[r2SCAN+rVV10] polar o-phase (Pca21) Hf0.5Zr0.5O2 (001) film with 6 layers of metal ions and vacuum on both sides, polar along c, alternating Hf/Zr cation planes, lateral lattice relaxed (areas as cut), bare surfaces named after the polarization direction as cut (remark: this method missed its lab check; the film left that phase as it relaxed, and what it became depends on the search): change from the bulk in the spacing between cation layers 1 and 2 (counted from the polarization's positive face) = -4.0 %, change from the bulk in the spacing between cation layers 2 and 3 (counted from the polarization's positive face) = 12.8 %, change from the bulk in the spacing between cation layers 3 and 4 (counted from the polarization's positive face) = -4.6 %, change from the bulk in the spacing between cation layers 4 and 5 (counted from the polarization's positive face) = 12.8 %, change from the bulk in the spacing between cation layers 5 and 6 (counted from the polarization's positive face) = -4.1 %
[r2SCAN+rVV10] slab model of the monoclinic ZrO2 (100) surface (P21/c, free-standing, 6 cation layers), exchange of one O for 2 F on both faces, 2 per face per 28 Å² cell (remark: not checked against measurements): change from the bulk in the spacing between cation layers 1 and 2 (counted from the surface, mean of both faces) = 11.8 %, change from the bulk in the spacing between cation layers 2 and 3 (counted from the surface, mean of both faces) = -1.3 %, change from the bulk in the spacing between cation layers 3 and 4 (counted from the surface, mean of both faces) = 2.6 %
[r2SCAN+rVV10] free-standing cubic (P-43m) HfO2(111) slab with 4 cation layers, adsorbates: none, symmetry: constrained (remark: this method missed its lab check; keeps its phase only while its symmetry is held): change from the bulk in the spacing between cation layers 1 and 2 (counted from the face with the higher vacuum level) = -1.8 %, change from the bulk in the spacing between cation layers 2 and 3 (counted from the face with the higher vacuum level) = 0.1 %, change from the bulk in the spacing between cation layers 3 and 4 (counted from the face with the higher vacuum level) = -1.9 %
[r2SCAN+rVV10] isolated AlN(0001) slab of 6 cation planes built from the P6_3mc wurtzite phase, 2×2 in-plane supercell, A = 33 Å², 2 NH2⁻ added to the positive termination and an equal number of H⁺ to the negative one (remark: not checked against measurements): change from the bulk in the spacing between cation layers 1 and 2 (counted from the polarization's positive face) = -4.1 %, change from the bulk in the spacing between cation layers 2 and 3 (counted from the polarization's positive face) = -1.1 %, change from the bulk in the spacing between cation layers 3 and 4 (counted from the polarization's positive face) = -2.1 %, change from the bulk in the spacing between cation layers 4 and 5 (counted from the polarization's positive face) = -1.9 %, change from the bulk in the spacing between cation layers 5 and 6 (counted from the polarization's positive face) = -2.8 %
[r2SCAN+rVV10] isolated GaN(11-20) slab of 16 cation planes built from the P6_3mc wurtzite phase, bare surfaces (remark: this method missed its lab check): change from the bulk in the spacing between cation layers 1 and 2 (counted from the surface, mean of both faces) = -16.0 %, change from the bulk in the spacing between cation layers 2 and 3 (counted from the surface, mean of both faces) = 4.0 %, change from the bulk in the spacing between cation layers 3 and 4 (counted from the surface, mean of both faces) = -1.3 %, change from the bulk in the spacing between cation layers 4 and 5 (counted from the surface, mean of both faces) = 0.3 %, change from the bulk in the spacing between cation layers 5 and 6 (counted from the surface, mean of both faces) = -0.2 %, change from the bulk in the spacing between cation layers 6 and 7 (counted from the surface, mean of both faces) = -0.1 %
[r2SCAN+rVV10] free-standing (001)-cut membrane of rutile-structured TiO2 (P42/mnm) comprising 9 cationic layers, bare surfaces (remark: this method missed its lab check): change from the bulk in the spacing between cation layers 1 and 2 (counted from the surface, mean of both faces) = -39.0 %, change from the bulk in the spacing between cation layers 2 and 3 (counted from the surface, mean of both faces) = 29.9 %, change from the bulk in the spacing between cation layers 3 and 4 (counted from the surface, mean of both faces) = -13.9 %, change from the bulk in the spacing between cation layers 4 and 5 (counted from the surface, mean of both faces) = 5.8 %
[r2SCAN+rVV10] substrate-free alpha-Al2O3 film (R-3c corundum) with (10-10) orientation and 12 layers of cations, indexed in a 4.8 × 4.8 × 13.0 Å basis, double-sided NH3 adsorption, 3 per side per 62 Å² cell (remark: not checked against measurements): change from the bulk in the spacing between cation layers 1 and 2 (counted from the surface, mean of both faces) = -0.4 %, change from the bulk in the spacing between cation layers 2 and 3 (counted from the surface, mean of both faces) = 2.7 %, change from the bulk in the spacing between cation layers 3 and 4 (counted from the surface, mean of both faces) = -0.8 %, change from the bulk in the spacing between cation layers 4 and 5 (counted from the surface, mean of both faces) = 0.3 %, change from the bulk in the spacing between cation layers 5 and 6 (counted from the surface, mean of both faces) = -0.2 %, change from the bulk in the spacing between cation layers 6 and 7 (counted from the surface, mean of both faces) = 0.3 %
[r2SCAN+rVV10] free-standing GeO2(110) (α-PbO2-type parent phase, Pbcn, No. 60, thickness of 3 cation layers), indices defined for lattice constants 4.3, 5.3, 4.8 Å, nothing adsorbed (remark: this method missed its lab check): change from the bulk in the spacing between cation layers 1 and 2 (counted from the surface, mean of both faces) = -1.0 %